DFT results

- B on Si's site near the interface of nitrided SiO2 on the polar faces of 4H-SiC, 3.7 Å into the 4H-SiC from interface 1, the Si face, (0001), of 4H-SiC against nitrided SiO2: TASK (remark: one site in one model; shallow levels aren't counted) favored charge state with the Fermi energy at the 4H-SiC VBM 0.00 e, most stable charge state when E_F lies at the CBM of 4H-SiC -1 e